formula & space group & system & method & ρ(300 K) [micro-ohm cm] \\
\hline
orthorhombic BaCa & Cmmm, no. 65 & - & PBEsol & 44 \\
orthorhombic BaNbO3 & Cmmm, no. 65 & on the lattice of SrNbO3 & r²SCAN & 8 \\